r2SCAN+rVV10 predicts that Rb4Bi3UTe8 in R-3m has a net spin moment of 0.00 μB per atom.
r2SCAN+U+rVV10 predicts that LiWCl6 in P1 has a net spin moment of 0.06 μB per atom.
r2SCAN+U gives SrBiCoRuO₆ in Pc, monoclinic a net spin moment of 0.00 μB per atom.
r2SCAN predicts that CaMnPdAs₂ in I4̄m2, tetragonal has a net spin moment of 0.79 μB per atom.
r2SCAN gives Na₂PuF₆ in Immm, orthorhombic a net spin moment of 0.44 μB per atom.
r2SCAN gives Mn4Co3Ni in P4/mmm a net spin moment of 2.14 μB per atom.
r2SCAN predicts that V2NiGe in P21/m has a net spin moment of 0.00 μB per atom.
r2SCAN+rVV10 gives Rb₂NbBr₂Cl₄ in I4/mmm, tetragonal a net spin moment of 0.11 μB per atom.
r2SCAN+U predicts that Ba₂CrO₃Cl in P4/nmm, tetragonal has a net spin moment of 0.00 μB per atom.
r2SCAN+U predicts that Ba₂FePtO₆ in R3̄m, rhombohedral has a net spin moment of 0.10 μB per atom.
r2SCAN+U+rVV10 gives Rb3NaCo2Br8 in P-3m1 a net spin moment of 0.00 μB per atom.
r2SCAN predicts that Pu₂(CN₂)₃ in C2/m, monoclinic has a net spin moment of 0.00 μB per atom.
r2SCAN gives BaGd2PdO5 in P4/mbm a net spin moment of 0.00 μB per atom.
r2SCAN predicts that CuInVO₅ in P2₁/c, monoclinic has a net spin moment of 0.00 μB per atom.
r2SCAN gives CrMnFe in P3m1, trigonal a net spin moment of 1.22 μB per atom.
r2SCAN+rVV10 predicts that KRuH₂Br₈ in C2/m, monoclinic has a net spin moment of 0.00 μB per atom.
r2SCAN gives CaPu₂F₇ in R3̄m, rhombohedral a net spin moment of 1.10 μB per atom.
r2SCAN gives HfZr₂FeRh₂Al₃ in Amm2, orthorhombic a net spin moment of 0.00 μB per atom.
r2SCAN predicts that YScMgIn in F-43m has a net spin moment of 0.00 μB per atom.
r2SCAN predicts that Ca2ScIrO6 in C2/m has a net spin moment of 0.20 μB per atom.
r2SCAN gives SrAu₃Sc₄O₁₂ in Im3̄, cubic a net spin moment of 0.05 μB per atom.
r2SCAN gives Yb₃Ni₆Si₂ in Im3̄m, cubic a net spin moment of 0.00 μB per atom.
r2SCAN+U+rVV10 predicts that Cs₃TlCo₂Br₈ in P3̄m1, trigonal has a net spin moment of 0.00 μB per atom.
r2SCAN gives Ba5PtN in C2/c a net spin moment of 0.03 μB per atom.